Calculated properties

According to r²SCAN+rVV10//rev-vdW-DF2, the reaction SiN(CH3)2* + H* → HN(CH3)2* + Si* on Ni/Si-terminated NiSi(010) (axes b < a < c) (remark: not checked against measurements) has a reaction energy with each species adsorbed separately of 0.34 eV.
According to RPBE//rev-vdW-DF2, CF2O(a) → CF2(a) + O(a) on the Rh(100) facet (remark: not checked against measurements) has a reaction energy with each species adsorbed separately of -0.09 eV.